amorphous In₃GaZn₂O₈ capped with amorphous Al₂O₃, O vacancy with added H (charge +3; 0.9 Å into the amorphous In3GaZn2O8 from the interface; nearest its centre are H at 0.0 Å, O at 1.0 Å and O at 1.6 Å) in a stack by PBEsol on HSE06 geometries (remark: atoms' shifts narrowly missed their lab check; one small model of the interface; includes a wider rearrangement of the stack; atoms move off their sites; the passivant doesn't stay bonded at the defect) → initial-state Al 2p binding-energy shift caused by the defect (one atom 3.2 Å from the defect's centre, the higher in value of 2 sorts there) 0.51 eV, initial-state O 1s binding-energy shift caused by the defect (one atom 3.3 Å from the defect's centre) 2.01 eV, initial-state O 1s binding-energy shift caused by the defect (mean over 2 atoms 3.4 Å from the defect's centre) 0.72 eV
Al2O3 on Si(001), O vacancy (charge +2; 6.7 Å into the amorphous Al2O3 from the interface; nearest its centre are Al at 2.2 Å, O at 2.3 Å and O at 2.5 Å) in a stack by PBEsol on HSE06 geometries (remark: atoms' shifts narrowly missed their lab check; one small model of the interface; includes a wider rearrangement of the stack; atoms move off their sites) → initial-state Al 2p binding-energy shift caused by the defect (one atom 2.2 Å from the defect's centre) 1.70 eV, initial-state O 1s binding-energy shift caused by the defect (one atom 2.3 Å from the defect's centre) 0.58 eV, initial-state O 1s binding-energy shift caused by the defect (one atom 2.5 Å from the defect's centre) 0.79 eV, initial-state O 1s binding-energy shift caused by the defect (one atom 2.6 Å from the defect's centre) 1.14 eV, initial-state Al 2p binding-energy shift caused by the defect (one atom 2.7 Å from the defect's centre) 0.84 eV, initial-state O 1s binding-energy shift caused by the defect (one atom 2.7 Å from the defect's centre, the lower in value of 2 sorts there) 0.80 eV